Computed values

Bi segregant at the Σ3 (111)[11̄0] STGB in bcc Mo, preferred segregation site, areal solute density 1/0.69 nm⁻²; r2SCAN meta-GGA; solute-to-nearest-Mo distance for the Bi solute: 2.87 Å; Bader partial charge of the Bi impurity atom: -0.31 e; Voronoi volume of the Bi solute: 19.6 Å³